Formula	System	Functional	Remark	Nuclear quadrupole coupling constant C_Q of ¹⁷O [MHz]
amorphous In-Ga oxide (In:Ga = 2:1)	O atom (bonded to 3 In and 1 Ga; 2.72 Å from the defect) at interstitial H (charge -1; as H on metal; nearest metals Ga at 1.6 Å, In at 2.1 Å, Ga at 3.0 Å, Ga at 3.1 Å and Ga at 3.4 Å)	LAK on r²SCAN geometries	such values missed their lab check; a learned potential made the glass; usually not the lowest form at this charge; the sign means little, as η is near 1	1.74